First-principles data

crystal & symmetry & system & experiment & method & remark & result \\
\hline
Mo4Se3S5 & Cm & - & - & PBE+D3(BJ) & - & length of lattice vector a 25.30 angstrom; cell length b 3.196 angstrom; c 5.526 angstrom; interaxial angle β in the conventional cell 102.0 ° \\
S1 Se2 Zn3 & Imm2, No. 44 & - & - & r2SCAN meta-GGA & - & E$_{form}$ -0.89 eV/atom \\
Al1 Ga1 N2 & P3m1, No. 156 & neutral Ga vacancy (V$_{\mathrm{Ga}}$), 36-atom cell, chemical potentials of the pure elements & - & r²SCAN+rVV10 & doubtful: it includes the strain energy of another functional's geometry & E$_{form}$ 7.50 eV \\
N1 Ta2(10$\bar{1}$0) surface & P$\bar{3}$m1, No. 164 & d$_{slab}$ = 8.1 Å & - & DFT-LDA & doubtful: it includes the strain energy of another functional's geometry & surface formation energy 3.62 J/m² \\
Al4 Ga1 In1 N12 Sc6 & P$\bar{1}$, No. 2 & - & - & GGA-PBEsol & - & CBM effective mass 0.42 mₑ \\
CuTlSe2 & I-42d & (110) surface, 8.3 Å film & - & WC & - & valence band maximum below the vacuum level 5.08 eV \\
beta-GaN(110) surface & - & d$_{slab}$ = 9.7 Å & bulk GaN (zincblende, F-43m): band gap = 3.3 eV (0 K) & LAK & - & computed lowest direct bandgap 2.020 eV \\
pyrite-type PtP$_2$ & Pa$\bar{3}$, No. 205 & neutral Li in an interstitial position (Li$_{\mathrm{i}}$), 24-atom supercell, Pt-rich conditions & - & GGA-PBE & doubtful: it includes the strain energy of another functional's geometry & E$_{form}$ 2.06 eV \\
TaMoC2 & P-6m2 & - & - & r2SCAN meta-GGA & - & length of lattice vector a 2.977 angstrom; c 5.697 angstrom \\
Ir1 Nb1 Si1(100) surface & Pnma, No. 62 & d$_{slab}$ = 12.8 Å & - & GGA-PBEsol & - & near-Fermi-level density of states (DOS, window half-width ≈ 0.2 eV) 0.441 states/eV per atom \\
Cd1 F1 N1 Zn1(11$\bar{2}$0) surface & P3m1, No. 156 & d$_{slab}$ = 5.1 Å & - & GGA-PBEsol & - & mean nearest-neighbour (NN) spacing 2.016 angstrom; slab thickness d between the centres of the outermost atoms 3.610 angstrom; shortest interatomic distance 1.880 angstrom \\
Al1 N2 Sc1 & R$\bar{3}$m, No. 166 & Si at the Al position (Si$_{\mathrm{Al}}$), 1/8 substitution & - & r2SCAN meta-GGA & doubtful & ΔE$_{sub}$ 1.90 eV \\
Ga1 In2 Sb3 & P3m1, No. 156 & neutral Li in an interstitial position (Li$_{\mathrm{i}}$), 24-atom cell, chemical potentials of the pure elements & - & GGA-PBE & doubtful: it includes the strain energy of another functional's geometry & E$_{form}$ -0.11 eV \\
Al2 N6 Sc3 Y1 & P3m1, No. 156 & neutral Y vacancy (V$_{\mathrm{Y}}$), 48-atom cell, chemical potentials of the pure elements & - & GGA-PBE & - & E$_{form}$ 6.95 eV \\
tausonite (SrTiO$_3$) & - & La at the Sr position (La$_{\mathrm{Sr}}$), 1/8 substitution & - & GGA-PBEsol & doubtful: the cell's symmetry or starting geometry may have kept it from a lower structure & ΔE$_{sub}$ -1.13 eV \\
Y2ScInAlN5 & Imm2 & - & - & DFT-LDA & - & CBM effective mass 0.32 mₑ \\